Simulation summary

tistarite (Ti2O3) by DFT-PBEsol -> density of states within about 0.4 eV of the Fermi level 0.464 states/eV per atom
Hf4S7O [P1, #1] by WC -> bulk modulus 106 GPa
Al2Ga3AsSb4(100) surface [Imm2, #44], 8.6 Å film by DFT-PBEsol -> calculated smallest direct gap 0.469 eV
Al2In2As3P [Fmm2, #42], Hg_{In} center, 25% Hg by DFT-r2SCAN -> lattice constant a 8.075 Å, lattice constant b 8.218 Å, lattice constant c 11.94 Å, mean distance from the doped site to its 4 nearest neighbours 2.617 Å, change in volume per atom -0.243 %
BiSbSeTe2 [R3m], sheet, 2 layers by PBE0@PBE (remark: doubtful) -> electron affinity 4.14 eV
Nb3As [Pm-3n, #223] by DFT-r2SCAN -> formation energy -0.44 eV/atom
TiP-type HfP, P_{Hf} (q = 0) center, 32-atom cell by DFT (LDA) -> density of states within about 0.4 eV of the Fermi level 0.296 states/eV per atom
PtZrSi2(100) surface [Pmn21, #31], 8.1 Å film by DFT-PBE -> density of states within about 0.2 eV of the Fermi level 0.384 states/eV per atom
ordered GeS0.5Se0.5 [P21/m, #11], two-dimensional (2D) nanosheet, 1 layer by HSE06@PBE -> electron affinity 3.10 eV
Hf2N2Se(10-11) surface [P-3m1, #164], 5.6 Å film by DFT-PBEsol -> surface energy 2.11 J/m2
low quartz (SiO2), V_{Si} (q = 0) center, 27-atom cell by DFT (LDA) (remark: doubtful) -> net spin moment of the cell 4 μB
YOCl, two-dimensional (2D) nanosheet by RPBE -> calculated band gap 5.23 eV